DFT results

PBEsol+DMFT at 600 K with no U on the anions gives LiTi3N4 (Cmmm) (double counting: following, bands: pbesol, kelvin: 600, wavelength: 5000) a band gap in the paramagnetic state (DMFT optics) of 0.0 eV, a DMFT-calculated reflectivity R at λ = 5000 nm of 95 %, a DMFT absorption coefficient at 5000 nm of 41.7 per μm, a DMFT optical conductivity integrated up to 0.5 eV, normalized to the band-structure value of 91 %, a fraction of incident solar energy absorbed by the flat metal surface in DMFT of 59 % and a T_vis of a 10 nm metal film from DMFT of 42 %.
an optimally tuned hybrid (PBE-based) predicts that Sr3TaAs3O (Pnma) has an optimally tuned short-range exact-exchange fraction of 28.8 % and a second central moment of the Wannier function used in the tuning procedure of 3.80 Å².
DFT-r2SCAN gives ordered In0.75Al0.25Bi (P-43m) a shear modulus G of 19 GPa and an elastic modulus (E) of 48 GPa.
DFT-PBEsol predicts that W2C (Pbcn) has a K_0 of 358 GPa.